Simulation summary

| crystal | system | method | remark | shift in Hf 4f core-electron binding energy (CEBE) on going from HfF<sub>4</sub> gas (vacuum-level zero) to the solid (Fermi-level zero) [eV] |
|---|---|---|---|---|
| amorphous HfO2 between TiN(001) electrodes | Hf atom (bonded to 7 O at 2.05 to 2.81 Å and 1 N at 2.82 Å; bonded to the added O; 2.8 Å into the amorphous HfO2 from the electrode's outer plane) at interstitial O (1.7 Å into the amorphous HfO2 from the electrode's outer plane) in a stack | PBEsol ΔSCF on r2SCAN geometries | atoms' shifts narrowly missed their lab check; one small model of the interface; the stack has a lower, rebuilt form; includes a wider rearrangement of the stack; atoms move off their sites; the oxide's binding energies are probably too high | -8.07 |
| monoclinic HfO2(010) between Mo(110) electrodes with 5.6 more O per nm² | Hf atom (bonded to 7 O at 2.08 to 2.27 Å; 3.1 Å into the monoclinic HfO2(010) from the electrode's outer plane) in a stack | LAK ΔSCF on r2SCAN geometries | atoms' shifts narrowly missed their lab check; one small model of the interface; a final state screened by an electron from the metal, up to 1 eV under the poorly screened one; the oxide's binding energies are probably too high | -8.19 |
| W(110)/amorphous HfO<sub>2</sub>/W(110) stack | Hf atom (bonded to 4 O at 1.95 to 2.21 Å and 2 W at 2.87 to 3.38 Å; 2.7 Å into the amorphous HfO2 from the electrode's outer plane) in a stack | r2SCAN ΔSCF | atoms' shifts narrowly missed their lab check; one small model of the interface; the stack has a lower, rebuilt form; a final state screened by an electron from the metal, up to 1 eV under the poorly screened one; the oxide's binding energies are probably too high | -9.65 |
| TiN(001)/a-HfO<sub>2</sub>/a-SiO<sub>2</sub>/TiN(001) with 1.7 nm⁻² of excess O | Hf atom (bonded to 6 O at 2.00 to 2.25 Å; bonded to the added O; 2.9 Å into the amorphous HfO2 from the electrode's outer plane) at interstitial O (2.0 Å into the amorphous HfO2 from the electrode's outer plane) in a stack | PBEsol ΔSCF on r2SCAN geometries | atoms' shifts narrowly missed their lab check; one small model of the interface; includes a wider rearrangement of the stack; atoms move off their sites; the oxide's binding energies are probably too high | -8.38 |